Calculated properties

Formula; Case; Theory; Remark; Result
a-SiO2 on a-InGaZnO4; "O atom (bonded to 1 Ga at 1.89 Å, 1 W at 1.90 Å and 1 In at 2.22 Å; bonded to the added W; 6.3 Å into the amorphous InGaZnO4 from the other interface) at W on Ga's site with added H (charge +3; spin moment 1 μB; 6.8 Å into the amorphous InGaZnO4 from the interface) in a stack"; HSE06 ΔSCF; "atoms' shifts narrowly missed their lab check; one small model of the interface; the mean of any spin-split line; includes a wider rearrangement of the stack; an unsure alignment"; O 1s core-level shift relative to the same atom in the defect-free structure 1.32 eV
interstitial Cl near the interface of HfO2/SiO2 on Si(001) (model 2); 1.7 Å into the amorphous SiO2 from interface 4, the lower (001) face of Si against SiO2, bonded to 1 Si at charge +1, bonded to 1 Hf + 1 Si at charge -1, Fermi level at the VBM of Si, against Cl2 molecules; r2SCAN; "one site in one model; its rebonding leaves an atom further out short of a bond; not converged with the cell's size; not checked against measurements"; defect formation energy in charge state +1 -1.01 eV
Ga_As defect near the Al2O3-on-In0.5Ga0.5As(110) interface; 9.1 Å into the In0.5Ga0.5As from interface 2, the lower (110) face of In0.5Ga0.5As against Al2O3, at a site bonded to 2 Ga + 2 In; r2SCAN; "one site in one model; the same calculation in HSE06 missed its lab check"; "effective electron correlation energy, U_eff, of the defect in charge state 0 0.37 eV; effective electron correlation energy, U_eff, of the defect in charge state -1 0.23 eV"
gas-phase oxidative addition Cu(hfac) + HI → CuH(hfac)I; hfac: hexafluoroacetylacetonate; PW6B95-D3(BJ) on a saddle from the learned potential OrbMol-v2; "not checked against measurements; DFT didn't confirm this saddle"; triplet-path TS energy relative to the isolated reactants (electronic, no ZPE) 196.8 kJ/mol